Computed values

crystal, symmetry, case, method, mean lateral strain ε_lat [%]
GeBi₂Sb₂Te₇, P3̄m1, uniaxial strain ∥ [112̄0]: -4.5%, rev-vdW-DF2, 1.491
SrSn₂Si₂, P3̄m1, uniaxial strain ∥ [0001]: +1.5%, DFT-PBE, -0.286
NbWTe4, P-6m2, +0.5% uniaxial strain along [1-100], rev-vdW-DF2, -0.132
TiVO₄, P4̄2₁m, uniaxial strain ∥ [110]: +2%, DFT-PBEsol, -0.219
Ti₂Mo₂CN₃, P3m1, uniaxial strain ∥ [0001]: -1%, DFT-PBE, 0.248
Cd2ZnN2, I4/mmm, -1.5% uniaxial strain along [110], DFT-PBEsol, 0.605
ordered Hf₀.₂₅Zr₀.₅Ti₀.₂₅O₂, P4̄2m, uniaxial strain ∥ [001]: -0.75%, DFT-PBEsol, 0.219
Sc₂O₃, R3̄c, uniaxial strain ∥ [11̄00]: -3%, DFT-PBEsol, 1.037
ordered Hg₀.₅Cd₀.₅S₀.₅Te₀.₅, P3m1, uniaxial strain ∥ [112̄0]: -0.75%, DFT-PBEsol, 0.272
MoAsI, R3m, +1% uniaxial strain along [1-100], PBE+D3(BJ), -0.215
Sr3CrN3, P63/m, +1% uniaxial strain along [0001], DFT-PBE, -0.398
MgScGaO₄, R3m, uniaxial strain ∥ [0001]: +1.5%, DFT-PBE, -0.421
MgMnTe₂, P4̄m2, uniaxial strain ∥ [001]: +1.2%, DFT-PBE, -0.478
V₄CP₂, P6̄2m, uniaxial strain ∥ [112̄0]: -1.5%, DFT-PBE, 0.432
Al₅GaN₆, P31m, uniaxial strain ∥ [0001]: -1.5%, DFT-PBEsol, 0.324
ordered Ba₀.₅Sr₀.₅TiO₃, P4/mmm, uniaxial strain ∥ [001]: +1.5%, DFT-PBEsol, -0.353
WTiAl₁₀, P312, uniaxial strain ∥ [0001]: -2%, DFT-PBEsol, 0.521
Co2Pd2SiGe, P3m1, -0.75% uniaxial strain along [0001], DFT-PBEsol, 0.228
tetragonal BaTiO₃, P4mm, uniaxial strain ∥ [001]: -1%, DFT-PBE, 0.213
β-Ge3N4, P63/m, -0.75% uniaxial strain along [1-100], DFT-PBEsol, 0.227
GeSi₁₃, R3m, uniaxial strain ∥ [11̄00]: -3%, DFT-PBE, 0.633
ZrNbO₄, P4/mmm, uniaxial strain ∥ [001]: +1.6%, DFT-PBE, -0.314
ordered Si₀.₅Ge₀.₂₅Sn₀.₂₅, P3m1, uniaxial strain ∥ [0001]: +1.5%, DFT-r2SCAN, -0.255
TiTaCo₈Cu₂, R3m, uniaxial strain ∥ [0001]: -3%, DFT-PBEsol, 0.957
ZrN, P63/mmc, -1% uniaxial strain along [0001], DFT-PBEsol, 0.195
CoPd, P3m1, uniaxial strain ∥ [0001]: +2.4%, DFT-PBE, -0.609
LiNbCl₆, R3̄, uniaxial strain ∥ [0001]: -1.6%, DFT-PBEsol, 0.518
CdI2-type VTe₂, -, uniaxial strain ∥ [0001]: +3%, PBE+D3(BJ), -0.644
InScZnO₄, R3m, uniaxial strain ∥ [11̄00]: +1.5%, DFT-PBEsol, -0.527
Fe₅Co₄Pt₂Ni₃, P4mm, uniaxial strain ∥ [001]: -3%, DFT-PBE, 1.286
PbSiS₃, R3c, uniaxial strain ∥ [0001]: -2%, DFT-PBEsol, 0.424
Ba4ScSbTa2O12, P4/mmm, +2% uniaxial strain along [110], DFT-PBEsol, -0.448